Calculated properties

PBEsol ΔSCF on r2SCAN+rVV10 geometries gives a surface Ti atom (bonded to 5 N, and to Br of the adsorbate; 0.1 Å below the adsorbate-free surface's top heavy atom; one of 4 alike) beside intact adsorbed HfBr4 on bare TiN(100) (coverage 0.86 per nm²) (remark: its lab check passed, but had no case like this; its calibration, in a metal, may not carry over) an EB(Ti 2p3/2) (EF = 0, calibrated to one experimental line) of 454.77 eV.

RPBE ΔSCF on r2SCAN+rVV10 geometries gives a surface Ti atom (bonded to 8 Si, and to Cl and Al of the adsorbate; 0.1 Å above the adsorbate-free surface's top heavy atom) beside reacted AlCl3 (inserted into a surface bond) on clean C54-TiSi2(001) (coverage 0.64 per nm²) (remark: its lab check passed, but had no case like this; the thin slab distorts; the surface is metastable, as it has a lower form; its calibration, in a metal, may not carry over; other products may be lower) an EB(Ti 2p3/2) (EF = 0, calibrated to one experimental line) of 454.12 eV.